cobalt substituting for tungsten next to one hydrogen adatom in free-standing monolayer 2H-WSe₂
functional: DFT-HSE06
remark: not checked against measurements
association energy for neutral defects (positive = bound): 2.13 eV

cleavage of the Si–C bond in SiF₃-CH₂CH₂SiH₃ (model cluster for SiC or SiCO) by aqueous OH⁻, 1 M etchant, 3 more waters treated explicitly, associative channel
functional: LC-ωPBE-D3(BJ)/SMD//B3LYP-D4
remark: this method missed its lab check; no saddle was found, so a constrained structure stands in for it
Gibbs free energy of the first transition state (Si-O bond formation and H transfer) relative to the separated reactants at 25 °C: 39.0 kJ mol⁻¹